Computed values

Formula & Space group & System & Functional & Remark & Result \\
\hline
(10-10) hexagonal NiCsI3 surface & P6_3/mmc, #194 & film thickness 6.8 Å & GGA-PBEsol & not the ground state & ionization potential 4.25 eV \\
hexagonal BiGa3 & P6_3/mmc, #194 & - & OFR2 & doubtful: it includes the strain energy of another functional's geometry & enthalpy of formation 0.16 eV/atom \\
monoclinic Mo3TaSe4Te4 & Cm, #8 & - & rVV10 & - & DOS within ~0.4 eV of E_F 0.378 states/eV per atom \\
orthorhombic Au6TiY & Pmm2, #25 & neutral Y vacancy, pure-element reservoirs, 32-atom supercell & GGA-PBEsol & - & defect formation energy 3.99 eV \\
cubic SnBaO3 & - & Li incorporated on the Sn sublattice, 1 of 8 replaced & r2SCAN+D3(BJ) & - & ΔE_sub 6.02 eV \\
rhombohedral Sc8C3Se4O & R-3m, #166 & neutral Sc vacancy (next to 3 C), simulation box of 32 atoms & r2SCAN+SOC & - & DOS within ~0.4 eV of E_F 0.163 states/eV per atom \\
(100) tetragonal Nb2TiSi2 surface & P4/mbm, #127 & film thickness 10.0 Å & vdW-DF2 & - & E_vac − E_F 4.44 eV \\
TlZnCl3 & C2/m & (001) surface, 9.7 Å film & GGA-PBEsol & - & ionization potential 6.96 eV \\
orthorhombic HfGeO4 & Cmmm, #65 & neutral Ge vacancy, pure-element reservoirs, 24-atom supercell & GGA-PBEsol & - & defect formation energy 10.97 eV \\
monoclinic AlGa2AsSe3 & Cm, #8 & - & r²SCAN & - & theoretical E_g (direct) 0.889 eV \\
monoclinic Hg2Cd2MgO5 & C2/m, #12 & - & MACE-MPA-0 (machine-learned potential) & - & bulk modulus 105 GPa \\
tetragonal In2ScYN4 & I-4m2, #119 & - & GGA-PBEsol & - & elastic stiffness c33 314.4 GPa; elastic stiffness c44 117.2 GPa; ν_VRH 0.262; longitudinal acoustic velocity (polycrystalline average) 6.787 km/s; polycrystalline transverse sound velocity 3.857 km/s; Debye temperature derived from elastic moduli 546.7 K \\
ZrGe2O6 & - & (10-11) film, about 12 Å thick (on the ordered crystal's own axes) & HSE06 & - & ionization potential 8.26 eV \\
tetragonal AgNaF4 & I4/mcm, #140 & neutral Na vacancy, simulation box of 24 atoms & TM & - & total magnetic moment per cell 0.972 μ_B; highest spin moment of any atom 0.100 μ_B \\
(100) tetragonal Ga2AuPd2 surface & P4/mbm, #127 & film thickness 10.7 Å & mTASK & - & E_vac − E_F 4.36 eV \\
orthorhombic CoRuTaTi & Pmmm, #47 & Mn incorporated on the Co sublattice, 1 of 8 replaced & GGA-PBEsol & - & ΔE_sub -0.32 eV \\
tetragonal Mo8V3Ti & P-4m2, #115 & - & r²SCAN & - & magnetic moment 0.21 μ_B/atom \\
Ca2GeS4 & Fddd & (001) surface, 11.3 Å film & TM & - & ionization potential 6.14 eV \\
triclinic V2Ba2O7 & P-1, #2 & Mo incorporated on the vanadium sublattice (5-fold site), 1 of 8 replaced & r²SCAN & doubtful: the cell isn't fully relaxed & theoretical max. energy gap near E_F 2.647 eV; theoretical highest occupied to lowest unoccupied eigenvalue gap 0.491 eV \\
BaHAt & P4/nmm & (100) surface, 7.1 Å film & GGA-PBEsol & - & CBM depth below vacuum 1.74 eV \\
Hg2Zn3S5 & Imm2 & - & r²SCAN & - & harmonic average of the effective mass of holes over crystal directions 0.724 m0 \\
orthorhombic ZnInScSe3 & Cmcm, #63 & - & HSE06 & - & theoretical max. energy gap near E_F 1.814 eV; theoretical highest occupied to lowest unoccupied eigenvalue gap 1.814 eV \\
tetragonal ZnPd2LaMg & I-4m2, #119 & - & r²SCAN & - & DOS within ~0.4 eV of E_F 0.473 states/eV per atom \\
ZrMo2O8 & C2/m & Ta substituting for Mo, 1 in 8 & vdW-DF2 & doubtful: it includes the strain energy of another functional's geometry & ΔE_sub -1.13 eV \\